First-principles data

| Crystal | Symmetry | Theory | Lattice constant a [Å] | Cell length c [Å] | Mass density [g/cc] | Mean nearest-neighbour (NN) spacing [Å] | Shortest Zn–X distance (X in the first shell) [Å] | Longest Zn–neighbour distance in the first coordination sphere [Å] | measured |
|---|---|---|---|---|---|---|---|---|---|
| wurtzite ZnS | P63mc | DFT (r2SCAN) | 3.804 | 6.244 | 4.135 | 2.333 | 2.333 | 2.335 | a = 3.82, c = 6.25 Å (wurtzite), density = 4.09 g/cm³ (wurtzite 2H, X-ray density) |